Calculated properties

DFT (PBEsol) run on cubic SrTiO3 in Pm-3m, cubic, Bi incorporated on the Sr sublattice (Bi_Sr), site fraction 1/8 finished: cell parameter a = 3.888 Å, mean distance between the dopant and its 12 nearest neighbours = 2.713 Å, change in average atomic volume = 0.095 %
DFT-LDA run on trigonal TaMo3S4Se4 in P3m1, trigonal, As incorporated on the Se sublattice (As_Se) (site 2 of 4), dopant: As, 25% (remark: doubtful: the average over energy may be far from the value at the Fermi level itself, and can even change the other way) finished: DOS within ~0.4 eV of EF = 0.409 states/eV per atom
DFT (PBEsol) run on TaNbC2 in R-3m, (11-20) surface, 7.9 Å film finished: surface formation energy = 3.58 J m⁻²
DFT (PBE) run on orthorhombic BiSbSe3 (100) surface in Pnma, orthorhombic, 17.4 Å slab finished: average nearest-neighbour interatomic distance = 2.722 Å, vertical distance between the film's topmost and bottommost nuclei = 18.36 Å, minimum nearest-neighbour distance = 2.591 Å
PBE+D3(BJ) run on monoclinic MoSeTe in P2_1/m, monoclinic, two-dimensional crystal, 3-layer-thick film finished: energy of cleavage = 0.56 J m⁻²
optB88-vdW run on AgAu4CuSn6 in R3 (remark: doubtful: it includes the strain energy of another functional's geometry) finished: ΔE_mix vs. R-3 Au5CuSn6 and R-3 Ag5CuSn6 = -0.056 meV per atom
optB88-vdW run on tetragonal LaNbO4 in I4_1/a, tetragonal (remark: doubtful: it includes the strain energy of another functional's geometry) finished: formation energy per atom = -3.48 eV per atom
DFT (PBE) run on rhombohedral Bi (10-11) surface, 14.8 Å slab finished: electron work function = 4.23 eV; vs lab value: Bi (rhombohedral, R-3m): work function = 4.34 eV
PBE+D3(BJ) run on Lu2CdS4 thiospinel, neutral Cd-on-S antisite defect (Cd_S), 28-site supercell, all Δμ = 0 relative to the elemental phases (remark: doubtful: it includes the strain energy of another functional's geometry) finished: formation energy = 4.97 eV
r2SCAN meta-GGA run on fergusonite YNbO4, N incorporated on the O sublattice (N_O) (4-fold site), dopant: N, 12.5% finished: cell parameter a = 7.046 Å, length of lattice vector b = 11.03 Å, lattice parameter c = 5.056 Å, ⟨dNN⟩ at the dopant site = 1.985 Å, change in average atomic volume = 1.371 %
MACE-MPA-0 (machine-learned potential) run on Ge3C in P-6m2, (11-20) surface, 5.4 Å film finished: surface formation energy = 0.37 J m⁻²
MACE-MPA-0 (machine-learned potential) run on willemite-II Si3N4 in I-43d, cubic, neutral Li interstitial defect (Li_i), in the nitrogen-rich limit, using a cell of 28 atoms finished: formation energy = 1.97 eV
DFT (PBE) run on Cd2SSe in Pm finished: cell parameter a = 6.988 Å, length of lattice vector b = 4.287 Å, lattice parameter c = 14.87 Å
optB88-vdW run on rhombohedral ScGaN2 (10-10) surface in R-3m, rhombohedral, 4.5 Å slab finished: electron work function = 3.36 eV
DFT (PBE) run on trigonal InGa2AsSb2 in P3m1, trigonal, Te incorporated on the Sb sublattice (Te_Sb) (next to 1 Ga and 3 In), site fraction 1/8 finished: DOS within ~0.4 eV of EF = 0.121 states/eV per atom
r2SCAN+D3(BJ) run on WMoS2Se2 in Cm (remark: doubtful) finished: CBM effective mass = 0.65 m_e